{"compound": "amorphous HfO2 with 6.7 OH per nm²", "system": "reaction O-H* + HfCpCl3 → O-Hf(C5H5)Cl2* + HCl (HfCpCl3 = trichloro(cyclopentadienyl)hafnium) at a full inhibitor layer of butanethiol (bound by BuSH + OH* → C4H9S* + H2O; 3.3 per nm²), less one molecule per cell,, 1.19 nm² cell, gas at 10 Pa", "method": "transition-state theory on ωB97M-V//r2SCAN+rVV10", "remark": "not checked against measurements; one patch of a glass that a learned potential made; with estimated vibrations", "log10 of the site-normalized net reaction rate in s⁻¹ at 150 °C, with competing channels neglected": 0.9, "log10 of the site-normalized net reaction rate in s⁻¹ at 250 °C, with competing channels neglected": 3.2, "log10 of the site-normalized net reaction rate in s⁻¹ at 350 °C, with competing channels neglected": 3.7}